compound & case & theory & remark & lg(r_net / s⁻¹) per site, competing pathways excluded, T = 150 °C & lg(r_net / s⁻¹) per site, competing pathways excluded, T = 250 °C & lg(r_net / s⁻¹) per site, competing pathways excluded, T = 350 °C \\
\hline
methyl-functionalized amorphous SiO2 (model of SiOCH) with 2.8 Si-CH3/nm² and 1.4 OH/nm² & reaction [C2H3O2]* + Ru(acac)2(CO)2 → [C2H3O2]Ru(acac)2(CO)* + CO (Ru(acac)2(CO)2 = bis(acetylacetonato)dicarbonylruthenium) at a full inhibitor layer of acetic acid (bound by AcOH + OH* → C2H3O2* + H2O; 0.7 per nm²), 1.45 nm² cell, gas at 10 Pa & transition-state theory on ωB97M-V//r2SCAN+rVV10 & not checked against measurements; crowded by its periodic images; one patch of a glass that a learned potential made; the slab may have a lower form; with estimated vibrations & -21.0 & -17.6 & -15.3 \\